Task: estimate the HSE06 result for ordered Mg0.5Zn0.5S0.5Se0.25Te0.25 [#6] (periodic 2/2 multilayer).
Answer: calculated electronic band gap 2.19 eV

Task: estimate the LDA result for a free-standing 2D crystal of Pb1 Se1 Te1 Zn1 (double layer, 180° relative rotation, Se facing a hollow of the other layer).
Answer: calculated electronic band gap 0.76 eV